DFT results

- cubic LaCr3Ti4O12 in Im-3, No. 204: r²SCAN+U absorption cross section per particle volume (C_abs/V) for a small sphere immersed in water, 400 to 700 nm 5.7 μm²/μm³, absorption cross section per particle volume (C_abs/V) for a small sphere immersed in water, 700 to 1350 nm 2.4 μm²/μm³
- tetragonal Ca5Pd2Ga in I4/mcm, No. 140: r²SCAN absorption cross section per particle volume (C_abs/V) for a small sphere immersed in water, 400 to 700 nm 34 μm²/μm³, absorption cross section per particle volume (C_abs/V) for a small sphere immersed in water, 700 to 1350 nm 5.3 μm²/μm³
- hexagonal Y2Ni3Cu in P6_3/mmc, No. 194: r²SCAN absorption cross section per particle volume (C_abs/V) for a small sphere immersed in water, 400 to 700 nm 15 μm²/μm³, absorption cross section per particle volume (C_abs/V) for a small sphere immersed in water, 700 to 1350 nm 4.2 μm²/μm³
- tetragonal ScTiAl2 in P4/mmm, No. 123: r²SCAN absorption cross section per particle volume (C_abs/V) for a small sphere immersed in water, 400 to 700 nm 16 μm²/μm³, absorption cross section per particle volume (C_abs/V) for a small sphere immersed in water, 700 to 1350 nm 5.8 μm²/μm³
- V5GaSi2 in I4/mcm: r²SCAN absorption cross section per particle volume (C_abs/V) for a small sphere immersed in water, 400 to 700 nm 13 μm²/μm³, absorption cross section per particle volume (C_abs/V) for a small sphere immersed in water, 700 to 1350 nm 4.8 μm²/μm³
- Pd5Cu6Au in Immm: r²SCAN absorption cross section per particle volume (C_abs/V) for a small sphere immersed in water, 400 to 700 nm 20 μm²/μm³, absorption cross section per particle volume (C_abs/V) for a small sphere immersed in water, 700 to 1350 nm 4.6 μm²/μm³
- Nb4Ru5Ir in P-1: r²SCAN absorption cross section per particle volume (C_abs/V) for a small sphere immersed in water, 400 to 700 nm 7.0 μm²/μm³, absorption cross section per particle volume (C_abs/V) for a small sphere immersed in water, 700 to 1350 nm 2.9 μm²/μm³
- orthorhombic TaNbPd2B2 in Amm2, No. 38: r²SCAN absorption cross section per particle volume (C_abs/V) for a small sphere immersed in water, 400 to 700 nm 11 μm²/μm³, absorption cross section per particle volume (C_abs/V) for a small sphere immersed in water, 700 to 1350 nm 4.2 μm²/μm³
- monoclinic Sc2Ni2Be in C2/c, No. 15: r²SCAN absorption cross section per particle volume (C_abs/V) for a small sphere immersed in water, 400 to 700 nm 18 μm²/μm³, absorption cross section per particle volume (C_abs/V) for a small sphere immersed in water, 700 to 1350 nm 4.8 μm²/μm³
- tetragonal Mg2Ag6Zn in P4_2/mnm, No. 136: r²SCAN absorption cross section per particle volume (C_abs/V) for a small sphere immersed in water, 400 to 700 nm 22 μm²/μm³, absorption cross section per particle volume (C_abs/V) for a small sphere immersed in water, 700 to 1350 nm 0.88 μm²/μm³
- La2Rh4PdSn3 in P-4m2: r²SCAN absorption cross section per particle volume (C_abs/V) for a small sphere immersed in water, 400 to 700 nm 16 μm²/μm³, absorption cross section per particle volume (C_abs/V) for a small sphere immersed in water, 700 to 1350 nm 5.2 μm²/μm³
- Sc2IrAuC in P4/mmm: r²SCAN absorption cross section per particle volume (C_abs/V) for a small sphere immersed in water, 400 to 700 nm 20 μm²/μm³, absorption cross section per particle volume (C_abs/V) for a small sphere immersed in water, 700 to 1350 nm 7.0 μm²/μm³
- TiPd8Sb2 in C2/m: r²SCAN absorption cross section per particle volume (C_abs/V) for a small sphere immersed in water, 400 to 700 nm 13 μm²/μm³, absorption cross section per particle volume (C_abs/V) for a small sphere immersed in water, 700 to 1350 nm 4.0 μm²/μm³
- BaPt2ZnAl in I-4m2: r²SCAN absorption cross section per particle volume (C_abs/V) for a small sphere immersed in water, 400 to 700 nm 23 μm²/μm³, absorption cross section per particle volume (C_abs/V) for a small sphere immersed in water, 700 to 1350 nm 5.4 μm²/μm³
- monoclinic TiTa2S6 in C2/m, No. 12: r²SCAN+rVV10 absorption cross section per particle volume (C_abs/V) for a small sphere immersed in water, 400 to 700 nm 21 μm²/μm³, absorption cross section per particle volume (C_abs/V) for a small sphere immersed in water, 700 to 1350 nm 8.1 μm²/μm³
- La2H5 in I41/amd: r²SCAN absorption cross section per particle volume (C_abs/V) for a small sphere immersed in water, 400 to 700 nm 9.3 μm²/μm³, absorption cross section per particle volume (C_abs/V) for a small sphere immersed in water, 700 to 1350 nm 9.2 μm²/μm³
- tetragonal Ti2Ru5GeB2 in P4/mbm, No. 127: r²SCAN absorption cross section per particle volume (C_abs/V) for a small sphere immersed in water, 400 to 700 nm 7.7 μm²/μm³, absorption cross section per particle volume (C_abs/V) for a small sphere immersed in water, 700 to 1350 nm 3.5 μm²/μm³
- monoclinic TiMo3 in P2_1/m, No. 11: r²SCAN absorption cross section per particle volume (C_abs/V) for a small sphere immersed in water, 400 to 700 nm 10 μm²/μm³, absorption cross section per particle volume (C_abs/V) for a small sphere immersed in water, 700 to 1350 nm 3.3 μm²/μm³
- tetragonal Rh2ZrSn in I4/mmm, No. 139: r²SCAN absorption cross section per particle volume (C_abs/V) for a small sphere immersed in water, 400 to 700 nm 9.6 μm²/μm³, absorption cross section per particle volume (C_abs/V) for a small sphere immersed in water, 700 to 1350 nm 3.5 μm²/μm³
- hexagonal BaNi3 in P6_3/mmc, No. 194: r²SCAN absorption cross section per particle volume (C_abs/V) for a small sphere immersed in water, 400 to 700 nm 20 μm²/μm³, absorption cross section per particle volume (C_abs/V) for a small sphere immersed in water, 700 to 1350 nm 4.9 μm²/μm³
- MoRh7 in Fm-3m: r²SCAN absorption cross section per particle volume (C_abs/V) for a small sphere immersed in water, 400 to 700 nm 6.5 μm²/μm³, absorption cross section per particle volume (C_abs/V) for a small sphere immersed in water, 700 to 1350 nm 1.5 μm²/μm³
- orthorhombic Nb11Ru in Immm, No. 71: r²SCAN absorption cross section per particle volume (C_abs/V) for a small sphere immersed in water, 400 to 700 nm 12 μm²/μm³, absorption cross section per particle volume (C_abs/V) for a small sphere immersed in water, 700 to 1350 nm 3.8 μm²/μm³
- tetragonal Ba2NiPdN in P4/mmm, No. 123: r²SCAN absorption cross section per particle volume (C_abs/V) for a small sphere immersed in water, 400 to 700 nm 21 μm²/μm³, absorption cross section per particle volume (C_abs/V) for a small sphere immersed in water, 700 to 1350 nm 5.2 μm²/μm³
- Sc5PdAl4 in P4/mmm: r²SCAN absorption cross section per particle volume (C_abs/V) for a small sphere immersed in water, 400 to 700 nm 16 μm²/μm³, absorption cross section per particle volume (C_abs/V) for a small sphere immersed in water, 700 to 1350 nm 4.2 μm²/μm³
- tetragonal SrRhPtGe2 in P4/nmm, No. 129: r²SCAN absorption cross section per particle volume (C_abs/V) for a small sphere immersed in water, 400 to 700 nm 24 μm²/μm³, absorption cross section per particle volume (C_abs/V) for a small sphere immersed in water, 700 to 1350 nm 4.9 μm²/μm³
- La5InAl4 in P4/mmm: r²SCAN absorption cross section per particle volume (C_abs/V) for a small sphere immersed in water, 400 to 700 nm 14 μm²/μm³, absorption cross section per particle volume (C_abs/V) for a small sphere immersed in water, 700 to 1350 nm 3.2 μm²/μm³
- tetragonal VNi15Ge4 in P4/mmm, No. 123: r²SCAN absorption cross section per particle volume (C_abs/V) for a small sphere immersed in water, 400 to 700 nm 14 μm²/μm³, absorption cross section per particle volume (C_abs/V) for a small sphere immersed in water, 700 to 1350 nm 2.3 μm²/μm³
- orthorhombic Mg2TaIr3 in Cmmm, No. 65: r²SCAN absorption cross section per particle volume (C_abs/V) for a small sphere immersed in water, 400 to 700 nm 12 μm²/μm³, absorption cross section per particle volume (C_abs/V) for a small sphere immersed in water, 700 to 1350 nm 4.7 μm²/μm³
- Zr4AsN3 in P63/mmc: r²SCAN absorption cross section per particle volume (C_abs/V) for a small sphere immersed in water, 400 to 700 nm 28 μm²/μm³, absorption cross section per particle volume (C_abs/V) for a small sphere immersed in water, 700 to 1350 nm 3.2 μm²/μm³
- tetragonal MoFe2Ni9 in P4/mmm, No. 123: r²SCAN absorption cross section per particle volume (C_abs/V) for a small sphere immersed in water, 400 to 700 nm 9.4 μm²/μm³, absorption cross section per particle volume (C_abs/V) for a small sphere immersed in water, 700 to 1350 nm 2.6 μm²/μm³
- orthorhombic Sc2Pd6Pt in Fmmm, No. 69: r²SCAN absorption cross section per particle volume (C_abs/V) for a small sphere immersed in water, 400 to 700 nm 13 μm²/μm³, absorption cross section per particle volume (C_abs/V) for a small sphere immersed in water, 700 to 1350 nm 5.7 μm²/μm³
- hexagonal Sc2Cu3Si in P6_3/mmc, No. 194: r²SCAN absorption cross section per particle volume (C_abs/V) for a small sphere immersed in water, 400 to 700 nm 17 μm²/μm³, absorption cross section per particle volume (C_abs/V) for a small sphere immersed in water, 700 to 1350 nm 6.2 μm²/μm³